Within HSE06 on r2SCAN geometries, the nearest metal to an H on metal at interstitial H (charge -1) in amorphous In-Ga-Zn oxide (In:Ga:Zn = 3:1:2) (remark: such values missed their lab check; a learned potential made the glass; some sites aren't minima in HSE06; some sites include a lasting rearrangement of the glass; most sites probably have a lower form) is found to have a mean absolute ⁶⁷Zn quadrupolar coupling constant C_Q over 13 sites where that atom is Zn of 15.5 MHz, a minimum magnitude of the ⁶⁷Zn quadrupolar coupling constant C_Q over 13 sites where that atom is Zn of 10.6 MHz, a 13-site maximum of the magnitude of C_Q = eQV_zz/h for Zn-67 where the atom in question is Zn of 25.3 MHz, a SD (1σ) of abs(C_Q) for ⁶⁷Zn over 13 Zn sites of 4.9 MHz, a magnitude of the ⁶⁷Zn quadrupole coupling constant C_Q (e²qQ/h), mean of 6 sites bonded to 3 O and 1 H of 16.3 MHz and a magnitude of the ⁶⁷Zn quadrupole coupling constant C_Q (e²qQ/h), mean of 7 sites bonded to 4 O and 1 H of 14.8 MHz.
A metal with a share of the trapped electrons at an O vacancy holding one H (charge -1; with two electrons trapped on metals) in amorphous InGaZnO4 (a-InGaZnO4) was studied in HSE06 on r2SCAN geometries (remark: such values missed their lab check; a learned potential made the glass; some sites may ionize in a larger cell; some sites include a lasting rearrangement of the glass; most sites are probably less stable than at charge +1), where its mean abs(C_Q) of ⁶⁷Zn over 5 sites coordinated by 4 O equals 13.9 MHz.